Calculated properties

Within PBEsol (partly with r2SCAN force constants) + T-matrix and Boltzmann transport, Mn on Si's site in 4H-SiC (P63mc) (4H polytype, quasi-cubic (k) Si site, charge +1, 2 unpaired electrons, no free-carrier scattering, 1e20 defects/cm³, 300 K, relaxation-time approximation) (remark: the same calculation in r2SCAN missed its lab check on dopants that give free carriers; the defect's scattering is probably a little low; leaves out scattering by the defect's spin or reorientation; from a small supercell, whose images affect the defect strongly) is found to have a phonon frequency (below which 50% of the heat is carried) of 3.3 THz and a phonon mean free path (below which 50% of the heat is carried) of 1100 nm.
Al on Si's site in diamond cubic Si (Fd-3m) (charge -1, no free-carrier scattering, 1e20 defects/cm³, 300 K, relaxation-time approximation) was studied in PBEsol (partly with r2SCAN force constants) + T-matrix and Boltzmann transport (remark: the same calculation in r2SCAN missed its lab check on dopants that give free carriers), where its phonon frequency (below which 50% of the heat is carried) equals 1.9 THz and its phonon mean free path (below which 50% of the heat is carried) equals 880 nm.
Within PBEsol (partly with r2SCAN force constants) + T-matrix and Boltzmann transport, iron substituting for aluminum in wurtzite AlN (charge +1, 4 unpaired electrons, no free-carrier scattering, 1e20 defects/cm³, 300 K, relaxation-time approximation) (remark: the same calculation in r2SCAN missed its lab check on dopants that give free carriers; the defect's scattering is probably a little low; leaves out scattering by the defect's spin or reorientation; the force constants are rough; sensitive to a small gap between the defect's levels) is found to have a phonon frequency (below which 50% of the heat is carried) of 3.4 THz and a phonon mean free path (below which 50% of the heat is carried) of 230 nm.
Zinc substituting for aluminum in AlSb (F-43m, no. 216) (charge -1, no free-carrier scattering, 1e20 defects/cm³, 300 K, relaxation-time approximation) was studied in r2SCAN + T-matrix and Boltzmann transport (remark: this method missed its lab check on dopants that give free carriers; the defect's scattering is probably a little low), where its phonon frequency (below which 50% of the heat is carried) equals 1.5 THz and its phonon mean free path (below which 50% of the heat is carried) equals 280 nm.
Within r2SCAN + T-matrix and Boltzmann transport, the sodium interstitial in c-BN (charge +1, no free-carrier scattering, 1e20 defects/cm³, 300 K, relaxation-time approximation) (remark: this method missed its lab check on dopants that give free carriers; the defect's scattering is probably a little low) is found to have a phonon frequency (below which 50% of the heat is carried) of 5.2 THz and a phonon mean free path (below which 50% of the heat is carried) of 790 nm.
Within PBEsol (partly with r2SCAN force constants) + T-matrix and Boltzmann transport, nickel substituting for gallium in α-GaN (neutral, 3 unpaired electrons, 1e20 defects/cm³, 300 K, relaxation-time approximation) (remark: the same calculation in r2SCAN missed its lab check; leaves out scattering by the defect's spin or reorientation) is found to have a phonon frequency (below which 50% of the heat is carried) of 2.8 THz and a phonon mean free path (below which 50% of the heat is carried) of 480 nm.
Within HSE06 (partly with r2SCAN force constants) + T-matrix and Boltzmann transport, fluorine substituting for oxygen in α-Ga<sub>2</sub>O<sub>3</sub> (charge +1, no free-carrier scattering, 1e20 defects/cm³, 300 K, relaxation-time approximation) (remark: the same calculation in r2SCAN missed its lab check on dopants that give free carriers; the defect's scattering is probably a little low) is found to have a phonon frequency (below which 50% of the heat is carried) of 2.6 THz and a phonon mean free path (below which 50% of the heat is carried) of 60 nm.
Within r2SCAN + T-matrix and Boltzmann transport, arsenic substituting for oxygen in alpha-Al<sub>2</sub>O<sub>3</sub> (charge -1, no free-carrier scattering, 1e20 defects/cm³, 300 K, relaxation-time approximation) (remark: this method missed its lab check on dopants that give free carriers; the defect's scattering is probably a little low) is found to have a phonon frequency (below which 50% of the heat is carried) of 3.9 THz and a phonon mean free path (below which 50% of the heat is carried) of 41 nm.
Within r2SCAN + T-matrix and Boltzmann transport, lithium substituting for gallium in ZnInGaO<sub>4</sub> (R3m, no. 160) (ordered model, charge -2, no free-carrier scattering, 1e20 defects/cm³, 300 K, relaxation-time approximation) (remark: this method missed its lab check on dopants that give free carriers; the defect's scattering is probably a little low; the real, disordered material conducts heat much less well) is found to have a phonon frequency (below which 50% of the heat is carried) of 1.5 THz and a phonon mean free path (below which 50% of the heat is carried) of 200 nm.
Within HSE06 (partly with r2SCAN force constants) + T-matrix and Boltzmann transport, O on As's site in zinc-blende GaAs (F-43m) (neutral, 1 unpaired electron, O relaxed off the site, 1e20 defects/cm³, 300 K, relaxation-time approximation) (remark: the same calculation in r2SCAN missed its lab check; leaves out scattering by the defect's spin or reorientation) is found to have a phonon frequency (below which 50% of the heat is carried) of 1.4 THz and a phonon mean free path (below which 50% of the heat is carried) of 130 nm.
Interstitial N in C (Fd-3m) (neutral, 1 unpaired electron, 1e20 defects/cm³, 300 K, relaxation-time approximation) was studied in r2SCAN + T-matrix and Boltzmann transport (remark: this method missed its lab check; leaves out scattering by the defect's spin or reorientation), where its phonon frequency (below which 50% of the heat is carried) equals 6.3 THz and its phonon mean free path (below which 50% of the heat is carried) equals 1400 nm.
Within HSE06 (partly with r2SCAN force constants) + T-matrix and Boltzmann transport, fluorine substituting for oxygen in wurtzite ZnO (charge +1, no free-carrier scattering, 1e20 defects/cm³, 300 K, relaxation-time approximation) (remark: the same calculation in r2SCAN missed its lab check on dopants that give free carriers; the defect's scattering is probably a little low) is found to have a phonon frequency (below which 50% of the heat is carried) of 1.9 THz and a phonon mean free path (below which 50% of the heat is carried) of 210 nm.